When tungsten-site scandium in WMoSe₂Te₂ [P3m1, #156] (sublattice concentration 1/4) is calculated with r2SCAN+D3(BJ), the lattice constant a is 3.461 Å, the lattice constant c is 13.55 Å, the mean distance from the doped site to its 6 nearest neighbours is 2.724 Å and the change in volume per atom is 2.360 %.

We ran DFT (PBEsol) on Na₂AgAl₃O₆ [C2/m, #12] and found that its lattice constant a is 11.11 Å, its lattice constant b is 8.639 Å and its lattice constant c is 4.997 Å.

We ran DFT (r2SCAN) on Sn5SiC6 [P31m] and found that its lattice constant a is 6.030 Å and its lattice constant c is 5.698 Å.

We ran DFT (PBEsol) on Bi substituting for Cu in CuCo2S4 [I41/amd] (1 in 4) and found that its lattice constant a is 6.721 Å, its lattice constant c is 9.551 Å, its mean distance from the doped site to its 4 nearest neighbours is 2.554 Å and its change in volume per atom is 6.301 %.

We ran DFT (r2SCAN) on ordered Mg₂Si₀.₂₅Ge₀.₇₅ [Pm3̄m, #221] and found that its lattice constant a is 6.348 Å.

We ran DFT (PBE) on RuCuAl₄ [R3̄m, #166] and found that its lattice constant a is 4.121 Å, its lattice constant c is 20.46 Å, its density is 4.511 g/cm³, its mean distance to the nearest neighbour is 2.525 Å and its shortest distance between two atoms is 2.519 Å.

We ran DFT (r2SCAN) on nitrogen-site carbon in TaMoN [P4/nmm, #129] (sublattice concentration 1/8) and found that its lattice constant a is 3.089 Å, its lattice constant c is 7.819 Å, its mean distance from the doped site to its 6 nearest neighbours is 2.195 Å and its change in volume per atom is 0.357 %.

We ran DFT (PBEsol) on Ba₂TiSnO₆ [P4mm, #99] and found that its lattice constant a is 5.717 Å and its lattice constant c is 4.135 Å.

We ran PBE+D3(BJ) on tungsten-site vanadium (next to 6 S) in ordered WS₁.₅Se₀.₅ [P3m1, #156] (25% V-doped) and found that its lattice constant a is 3.183 Å, its lattice constant c is 12.13 Å, its mean distance from the doped site to its 6 nearest neighbours is 2.358 Å and its change in volume per atom is -1.258 %.

When Sr2ZrMnO6 [P4/mmm] is calculated with DFT-LDA, the lattice constant a is 3.975 Å, the lattice constant c is 7.762 Å, the density is 5.650 g/cm³, the mean distance to the nearest neighbour is 2.071 Å and the mean distance from Zr to its 6 nearest neighbours is 2.016 Å.

We ran DFT (PBE) on N substituting for O (next to 5 Mg and 1 Zn) in Mg3ZnO4 [C2/m] (6.25% N) and found that its lattice constant a is 10.07 Å, its lattice constant b is 3.038 Å, its lattice constant c is 5.206 Å, its mean distance from the doped site to its 6 nearest neighbours is 2.141 Å and its change in volume per atom is 0.636 %.

When MgGeTi2O6 [R3] is calculated with DFT (PBE), the lattice constant a is 5.196 Å and the lattice constant c is 14.46 Å.